Calculated properties

Q: What does rev-vdW-DF2 give for TaI3 adsorbed on Si-terminated TaSi2(10-12) (remark: this method missed its lab check on binding energies; the surface itself rearranges)?
A: The Gibbs free energy change on adsorption (harmonic) at 200 °C and 10 Pa is -3.61 eV, the Gibbs free energy change on adsorption (harmonic) at 300 °C and 10 Pa is -3.30 eV and the Gibbs free energy change on adsorption (harmonic) at 400 °C and 10 Pa is -2.99 eV.

Task: estimate the r2SCAN+rVV10//rev-vdW-DF2 result for the surface reaction WHBr_ads → WBr_ads + H_ads on single-crystal W(110) (remark: this method puts whole depositions too far uphill).
Answer: reaction energy for separately adsorbed reactants and products 0.09 eV

Q: What does LDA give for polar orthorhombic (Pca21) Hf₀.₅Zr₀.₅O₂ with Mg on 3.12% of the cation sites and compensating vacancies on 1.56% of the O sites ((111)-oriented film, ε = +2% (biaxial), one Zr₁₆Hf₁₅MgO₆₃ special quasirandom structure, monodomain, x1 along the long cell axis, x3 along P referenced to fluorite) (remark: not checked against measurements)?
A: The elastic tensor component C44 is 73 GPa, the elastic tensor component C55 is 68 GPa and the elastic tensor component C66 is 105 GPa.

Task: estimate the r2SCAN ΔSCF result for an O atom (neighbours Ga at 1.85 Å (which has 4 O), Ga at 1.91 Å (5 O), Ga at 2.05 Å (5 O); 2.34 Å from the defect) at an O vacancy (charge +2; the missing O was bonded to 1 In and 2 Ga; nearest metals Ga at 2.1 Å, Ga at 2.3 Å, Ga at 2.5 Å, In at 2.9 Å and Ga at 2.9 Å) in amorphous In-Ga-Zn-O (In:Ga:Zn = 1:4:1) (remark: not checked against measurements; a learned potential made the glass; without the cell's charged background, about 0.2 eV higher per unit of positive charge).
Answer: oxygen 1s core-level binding energy minus its mean value in the film without defects 0.54 eV

Task: estimate the r2SCAN+rVV10 result for a free-standing (100) film of 6 cation layers cut from monoclinic (P21/c) ZrO2 (at +1.5% biaxial strain, bare) (remark: not checked against measurements).
Answer: mean interplanar spacing of cation planes 1 and 2 over both film surfaces, indexed from each surface inwards 2.178 Å, mean interplanar spacing of cation planes 2 and 3 over both film surfaces, indexed from each surface inwards 2.783 Å and mean interplanar spacing of cation planes 3 and 4 over both film surfaces, indexed from each surface inwards 2.223 Å

Q: What does r2SCAN-D4//ωB97X-D3(BJ) give for the gas-phase dissociative electron attachment e⁻ + FeCl(CO) → FeCl⁻ + CO (remark: not checked against measurements)?
A: The 0 K thermochemical threshold energy is 0.46 eV.

Q: What does PBE0-D3(BJ)//ωB97X-D3(BJ) give for gaseous PH(CF3) (name: hydrido(trifluoromethyl)phosphorus) (remark: not checked against measurements)?
A: The IP_vert is 10.45 eV, the adiabatic ionisation potential (AIP) for forming the rearranged cation is 8.40 eV, the vertical first electron affinity is 1.79 eV, the adiabatic electron affinity EA_ad is 1.94 eV and the anion vertical detachment energy is 2.09 eV.

Q: What does PBEsol give for perovskite SrHfO3 with 1 Y for Hf and 1 interstitial H in 8 formula units (lowest arrangement found, stress-free, space group P1, pseudocubic axes a ≤ b ≤ c, single domain at 0 K and fixed strain) (remark: the same calculation in r2SCAN+rVV10 missed its lab check; the cell is polar, so this may be a frozen ferroelectric's response)?
A: The mean static relative permittivity is 31.4, the static dielectric tensor component εaa is 30.2, the static dielectric tensor component εbb is 31.0 and the εc(0) is 33.2.

Q: What does scalar-relativistic Hartree-Fock give for an isolated pair of neutral C and Sr atoms (lowest electronic state found, relative to the separate atoms) (remark: not checked against measurements)?
A: The E_int at R = 0.9 Å is 71.88 eV, the E_int at R = 1 Å is 44.34 eV, the E_int at R = 1.1 Å is 27.89 eV, the E_int at R = 1.2 Å is 18.14 eV, the E_int at R = 1.3 Å is 12.30 eV and the E_int at R = 1.4 Å is 8.678 eV.

Task: estimate the ωB97X-D3(BJ) result for gaseous TiCp(OMe)3 (name: (cyclopentadienyl)trimethoxotitanium).
Answer: zero-point energy 5.764 eV

Q: What does r2SCAN give for interfacial Mo in the Rh(111)/Ti-TiN(111) coincidence interface (Ti-terminated TiN) (on the highest-compression Rh site, 1 solute per 1.00 nm², 16:13 surface-cell ratio, 13.9° in-plane rotation, TiN under -0.4% and -0.4% strain) (remark: not checked against measurements; an idealized interface, with no sites tried inside the TiN)?
A: The segregation energy relative to a substitutional site in bulk Rh (negative = favorable segregation) is 0.28 eV.

Task: estimate the rev-vdW-DF2 result for CHCCHC adsorbed on Ir(111) precovered with 5.8 O per nm² (1.03 nm² cell) (remark: this method missed its lab check on clean surfaces).
Answer: formation energy referenced to gas-phase CH₄ and H₂ 5.29 eV and shift in adsorption energy vs. the clean surface (positive if weaker) 1.03 eV